Simulation summary

Compound, Space group, System, Method, Remark, Result
zinc-blende GaAs, F-43m, "Cl on As's site, neutral, Cl relaxed off the site", PBEsol (partly with r2SCAN force constants) + T-matrix and Boltzmann transport, "the same calculation in r2SCAN missed its lab check; rough, as an atom is too loosely held to be harmonic", "κph (T = 300 K, n_def = 1 × 10¹⁷ cm⁻³) 35.7 W m-1 K-1; lattice thermal conductivity at 300 K for a defect concentration of 1 × 10¹⁸ cm⁻³ 34.1 W m-1 K-1; lattice thermal conductivity κl (300 K, 1e19 defects/cm³) 25.8 W m-1 K-1; κ_latt(300 K) at a defect concentration of 1×10²⁰ cm⁻³ 12.0 W m-1 K-1; lattice thermal conductivity at 300 K for a defect concentration of 1 × 10²¹ cm⁻³ 3.87 W m-1 K-1"
formation of HCl* and Al* from AlCl* and H* on Ru(0001), -, -, RPBE//rev-vdW-DF2, no saddle was found on the path; the top lies below the separated reactants or products, "activation energy along the proposed path, from separately adsorbed reactants 2.27 eV"
cubic CdSr, "Pm-3m, no. 221", at the r2SCAN equilibrium geometry, LAK, -, average Fermi velocity 7.68 ×10⁵ m/s
normal Al-O bond near the interface of a-Al₂O₃ on a-In₃GaZn₂O₈, -, "0.0 Å into the amorphous Al2O3 from interface 1, total charge 0, reaction: among the atoms of Al-O + H2, a step that breaks In-O, In-O, Zn-O, O-Al, O-Al, Al-O and H-H and forms Ga-H, Ga-O, In-H, Zn-O, Zn-O, O-Al, O-H and Al-O", r2SCAN meta-GGA, one path at one site in one model; a more direct path may be much lower; may include a change elsewhere in the stack; not checked against measurements, "TS energy referenced to the separated reactants, neutral site and gas-phase H₂ 3.21 eV"
clean Si0.25Ge0.75(001)-2×1, -, "band of the bend of SiH bonded to two Ge and Si (2 modes per cell) at the reacting site after the step Si2H6(g) → Si2H5* + H* (at the two atoms of one dimer (bare Si and bare Si)), 2.5 nm² per periodic cell", DFT (PBEsol), not checked against measurements; the product may have lower forms, IR band intensity per simulation cell (electric field along the surface normal) 0.1 km/mol
single Si vacancy at the mixed Ru/Si-terminated RuSi(211) surface (CsCl type), -, unreconstructed surface, DFT (PBEsol), not checked against measurements; this ideal face wouldn't be stable in equilibrium, effective energy of formation at 300 °C with respect to the bulk stoichiometric crystal 1.99 eV
interstitial H in amorphous In-Zn oxide (In:Zn = 1:2), -, -, HSE06 hybrid DFT, "a learned potential made the glass; the activation energy is too high, to judge by measurements", "spread (σ) between samples of the long-range migration energy barrier from the most stable site, charge +1 0.12 eV"
clean a-InGaZnO₄, -, "etch step HF(g) → F (on 1 Ga) + H (on 1 O) (HF splitting its H-F bond, starting over Ga and O), 1.16 nm² slab cell", HSE06-D3(BJ)//r2SCAN+rVV10, not checked against measurements; one patch of a glass that a learned potential made; other bonds change too, reaction energy of the same dissociation from separated reactants to the lowest-energy product found (bonding may differ from the equation) -1.66 eV
gas-phase reaction MoOCl4 + SiH4 → Mo(O)HCl3 + SiH3Cl, -, -, ωB97M(2)//PBE0-D3(BJ), not checked against measurements, reaction enthalpy at 298 K -24.3 kJ/mol
c-boron arsenide, -, "In_B, neutral charge state, defect density 1×10²⁰ cm⁻³", HSE06 (partly with r2SCAN force constants) + T-matrix and Boltzmann transport, "the same calculation in r2SCAN missed its lab check; from a small supercell, whose images affect the defect strongly", relative lowering of the 300 K lattice thermal conductivity 92 %; increase in inverse thermal conductivity at 300 K 6.6 m K/kW
wurtzite GaN with In on 16.7% of the cation sites, -, "(0001) film at -3% biaxial strain, one quasi-random Ga40In8N48 cell", r2SCAN+rVV10, -, mean Z* of Ga normal to the c axis 2.62 e; mean transverse (Born) effective charge Z*T of Ga for displacement and polarization along c 2.80 e; mean Z* of In normal to the c axis 2.74 e; mean transverse (Born) effective charge Z*T of In for displacement and polarization along c 2.90 e; mean Z* of N normal to the c axis -2.64 e; mean transverse (Born) effective charge Z*T of N for displacement and polarization along c -2.82 e
monoclinic HfO2, P21/c, "Be on Hf's site, net spin 0 μB at charge 0 and 1 μB at charge -1, in a metastable form at charge -1", HSE06 hybrid DFT, it has rearranged away from the named sites; the same atoms are lower as another defect; one charge is never the lowest (negative U); such values missed their lab check, "relaxation energy in charge state -1, from the equilibrium geometry of charge state 0 3.96 eV"
quartz (silica), "P3₂21, no. 154", "Sc_Si, charge +1, spin 1, about C1 symmetry, nucleus: O with 2 Si at 1.62 Å, 5.2 Å from the atom with the most spin", HSE06 hybrid DFT, "a lower, rearranged state exists", ¹⁷O A-tensor eigenvalue of smallest magnitude 7.51 MHz; oxygen-17 hyperfine interaction tensor eigenvalue with the middle absolute value 7.59 MHz; oxygen-17 hyperfine interaction tensor eigenvalue farthest from zero -21.5 MHz; A_iso^core(¹⁷O) 8.03 MHz
reaction AlH(N(CH3)2)2* → Al(N(CH3)2)2* + H* on Al/Ni-terminated NiAl(110), -, -, RPBE//rev-vdW-DF2, -, "ETS − EIS, with the adsorbed reactant as initial state 0.16 eV; energy of the activated complex relative to the reactant in the gas phase -1.01 eV"
Ge substituting for one Al atom at a depth of 5.5 Å in Al-terminated γ-TiAl(110), -, orientation given in four-atom-cell notation, BEEF-vdW on rescaled rev-vdW-DF2 geometries, the same calculation in rev-vdW-DF2 missed its lab check on pure metals, substitutional energy of Ge at the Al site (μ_Ge and μ_Al from the pure solids) -0.14 eV
"thermal ALD of Rh on Rh(111) from Rh(acac)3, then N2O", -, "doses: 10 Pa for 2 s then 100 Pa for 10 s, with 5 s purges, acac: acetylacetonate", a mean-field microkinetic model on rev-vdW-DF2 (worse than guessing on published processes), "this model missed its lab check; the model has no sink for the precursor's carbon, so any that stays limits growth; self-limited growth", net growth per cycle (GPC) of Rh at 300 °C 0.73 atoms/nm²; net growth per cycle (GPC) of Rh at 400 °C 0.83 atoms/nm²